* c-BN, B-on-N antisite, charge +3, spin 1/2, about C1 symmetry, nucleus: B with 4 N at 1.53 to 1.61 Å, 2.32 Å from the atom with the most spin: HSE (remark: this charge is never the stable one; in a test radical the isotropic part was over 25% off the all-electron value) ¹¹B isotropic HFCC 13.9 MHz, b(¹¹B) (A∥ = a + 2b) 1.47 MHz